Computed values

Ti7VN8 (space group Fm-3m), at 600 K by r²SCAN → frequency ω at which the normalized cumulative κ_L reaches 50% 149 cm^-1, frequency ω at which the normalized cumulative κ_L reaches 90% 195 cm^-1
NiPt₂Se₆ (space group #12), at 300 K by r2SCAN+rVV10 → frequency ω at which the normalized cumulative κ_L reaches 50% 51 cm^-1, frequency ω at which the normalized cumulative κ_L reaches 90% 100 cm^-1
NbS₂Br₂ (space group #12), at 300 K by r2SCAN+rVV10 → frequency ω at which the normalized cumulative κ_L reaches 50% 40 cm^-1, frequency ω at which the normalized cumulative κ_L reaches 90% 99 cm^-1
β-Al₂TiO₅, at 600 K by r²SCAN → frequency ω at which the normalized cumulative κ_L reaches 50% 91 cm^-1, frequency ω at which the normalized cumulative κ_L reaches 90% 419 cm^-1
Sr₃GeO₅ (space group #130), at 600 K by r²SCAN → frequency ω at which the normalized cumulative κ_L reaches 50% 54 cm^-1, frequency ω at which the normalized cumulative κ_L reaches 90% 175 cm^-1
BaZnBe2(BO3)2F2 (space group P-3), at 300 K by r²SCAN → frequency ω at which the normalized cumulative κ_L reaches 50% 78 cm^-1, frequency ω at which the normalized cumulative κ_L reaches 90% 400 cm^-1
BaCa4Se5 (space group C2/m), at 300 K by r2SCAN+rVV10 → frequency ω at which the normalized cumulative κ_L reaches 50% 52 cm^-1, frequency ω at which the normalized cumulative κ_L reaches 90% 120 cm^-1
Ta₂Ir₂InSb (space group #122), at 300 K by r²SCAN → frequency ω at which the normalized cumulative κ_L reaches 50% 66 cm^-1, frequency ω at which the normalized cumulative κ_L reaches 90% 129 cm^-1
Ca2CrSbO6 (space group P21/m), at 600 K by r2SCAN+U → frequency ω at which the normalized cumulative κ_L reaches 50% 84 cm^-1, frequency ω at which the normalized cumulative κ_L reaches 90% 288 cm^-1
ZnSeO₃ (space group #61), at 300 K by r²SCAN → frequency ω at which the normalized cumulative κ_L reaches 50% 41 cm^-1, frequency ω at which the normalized cumulative κ_L reaches 90% 109 cm^-1
Ho2Se3 (space group Fddd), at 600 K by r2SCAN+rVV10 → frequency ω at which the normalized cumulative κ_L reaches 50% 33 cm^-1, frequency ω at which the normalized cumulative κ_L reaches 90% 77 cm^-1
HoAuSn (space group #216), at 300 K by r²SCAN → frequency ω at which the normalized cumulative κ_L reaches 50% 45 cm^-1, frequency ω at which the normalized cumulative κ_L reaches 90% 116 cm^-1
Ba3Pt2O9 (space group R-3c), at 600 K by r²SCAN → frequency ω at which the normalized cumulative κ_L reaches 50% 48 cm^-1, frequency ω at which the normalized cumulative κ_L reaches 90% 103 cm^-1
Ca₂BiO₂(AsO₄) (space group #36), at 300 K by r²SCAN → frequency ω at which the normalized cumulative κ_L reaches 50% 45 cm^-1, frequency ω at which the normalized cumulative κ_L reaches 90% 314 cm^-1
LaIn(AsO4)2 (space group I-4), at 300 K by r²SCAN → frequency ω at which the normalized cumulative κ_L reaches 50% 68 cm^-1, frequency ω at which the normalized cumulative κ_L reaches 90% 313 cm^-1
Y3CuGeS7 (space group P63), at 600 K by r²SCAN → frequency ω at which the normalized cumulative κ_L reaches 50% 42 cm^-1, frequency ω at which the normalized cumulative κ_L reaches 90% 93 cm^-1